| Crystal | Space group | System | Method | Bulk modulus [GPa] | observed |
|---|---|---|---|---|---|
| NbWMo₃ | Fmm2, no. 42 | - | MACE-MPA-0 (machine-learned potential) | 302 | - |
| antiperovskite Sr₃SnO | - | - | MACE-MPA-0 (machine-learned potential) | 46 | - |
| ordered Hf₀.₆Zr₀.₄N | R3̄m, no. 166 | - | PET-OMat-S (machine-learned potential) | 246 | - |
| ordered Y₃Sc₀.₅Ga₀.₅N₄ | R3̄m, no. 166 | - | PET-OMAD-S (machine-learned potential) | 170 | - |
| NiHfF₆ | Fm3̄m, no. 225 | - | PET-OMat-S (machine-learned potential) | 87 | - |
| IrPtNi6Si8 | Pm | - | MACE-MPA-0 (machine-learned potential) | 168 | - |
| ordered Mg₀.₅Hg₀.₅Se | P3m1, no. 156 | - | DFT-PBEsol | 49 | - |
| TiCoNi₃Si₁₀ | R3m, no. 160 | - | PET-OMat-S (machine-learned potential) | 138 | - |
| GaAlPBi | Pmm2, no. 25 | - | DFT (LDA) | 61 | - |
| diamond-cubic Ge | Fd-3m | - | PBE+D3(BJ) | 63 | bulk modulus = 77 GPa (298 K) |
| fcc Ru | - | at p = 4 GPa | DFT-PBE | 330 | Ru (hcp, P63/mmc) at ambient pressure: bulk modulus = 320.8 GPa |
| TaMoB4 | Pmmm | - | MACE-MPA-0 (machine-learned potential) | 271 | - |
| CuPt-ordered GaAs₀.₅Sb₀.₅ | - | - | PET-MAD-S 1.6 (machine-learned potential) | 56 | - |
| IrCoAgAl | F4̄3m, no. 216 | - | PET-OMat-S (machine-learned potential) | 165 | - |
| ordered Sr₂AsCl₀.₂Br₀.₈ | R3̄m, no. 166 | - | PET-OMat-S (machine-learned potential) | 26 | - |
| Al4P2AsSb | P-42m | - | DFT (LDA) | 75 | - |
| Cd3SSeTe | Cm | - | PET-OMAD-S+D3(BJ) (machine-learned potential) | 54 | - |
| BeCd₄Zn₃S₈ | Pm, no. 6 | - | MACE-MPA-0+D3(BJ) (machine-learned potential) | 66 | - |
| Na6ZnCd2 | C2/m | - | PET-MAD-S 1.6 (machine-learned potential) | 15 | - |
| ordered MoS₀.₂₅SeTe₀.₇₅ | P3m1, no. 156 | - | PBE+D3(BJ) | 53 | - |
| CdHg2Se3 | Imm2 | - | RPBE | 47 | - |
| NbWO₄ | I4̄m2, no. 119 | - | PET-MAD-S 1.6 (machine-learned potential) | 199 | - |
| YInN₂ | P4/mmm, no. 123 | - | DFT-PBEsol | 164 | - |
| CaMnIrP2 | I-4m2 | - | SevenNet-0 (machine-learned potential) | 123 | - |
| Pb₂CdSn₃Te₆ | P4/mmm, no. 123 | - | DFT-PBE | 40 | - |
| V | Im-3m | - | DFT (LDA) | 207 | bulk modulus = 161.9 GPa (bcc) |
| Ba₃ZnP₂O | P4/mmm, no. 123 | - | SevenNet-l3i5 (machine-learned potential) | 38 | - |
| Al₃SbAs₂ | P3m1, no. 156 | same cell size and shape as Ga₃SbAs₂ | SevenNet-0 (machine-learned potential) | 57 | - |
| Ti3Ge2Si | P63/mmc | - | PET-OMAD-S (machine-learned potential) | 115 | - |
| AuCu3-type YSn3 | Pm-3m | on the lattice of YIn3 | DFT-PBE | 70 | - |
| beta-Co | - | - | MACE-MPA-0 (machine-learned potential) | 206 | bulk modulus = 187 GPa (fcc) |
| AlSb | Pa-3 | - | MACE-MPA-0 (machine-learned potential) | 49 | AlSb (F-43m): bulk modulus = 58.17 GPa |